Computed values

Task: estimate the HSE06 on r²SCAN geometries result for an In atom (bonded to 5 O; to 6 O without the defect; 2.72 Å from the defect) at interstitial H (charge -1; as H on metal; nearest metals In at 1.8 Å, Ga at 1.9 Å, Ga at 2.6 Å, In at 2.7 Å and Ga at 3.2 Å) in non-crystalline In-Ga oxide of metal composition In:Ga = 1:2 (remark: such values missed their lab check, which had only other elements; a learned potential made the glass; usually not the lowest form at this charge).
Answer: C_Q (e²qQ/h) of ¹¹⁵In 272 MHz

Task: estimate the harmonic transition-state theory on optB88-vdW//rev-vdW-DF2 result for the reaction CH3CH2I* → CH2CH2I* + H* on Mo(110) precovered with 10.7 O per nm² (1.12 nm² cell) (remark: the same calculation in rev-vdW-DF2 missed its lab check on clean surfaces' barriers; the layer has a lower arrangement that the search missed; the barrier may be too high, as the path starts above the reactants' lowest state; the layer rearranges into a higher form than its reference, and a lower one may exist; further bonds break past the saddle).
Answer: log10 of the forward rate constant in s⁻¹ at 200 °C -0.3, log10 of the forward rate constant in s⁻¹ at 300 °C 1.8 and log10 of the forward rate constant in s⁻¹ at 400 °C 3.2